{"compound": "Mo(110) with no preadsorbed species", "system": "gain peak (mostly the antisymmetric deformation of CH3 bonded to three Mo) in the infrared difference spectrum (after less before, reacting groups only, field normal to the surface, 20 cm-1 line width) of the step GaMe3 → GaMe2* + Me*, 1.1 nm² supercell", "method": "r2SCAN+rVV10", "remark": "such values missed their lab check in r2SCAN+rVV10; the product may have lower forms", "harmonic wavenumber [cm-1]": 1291}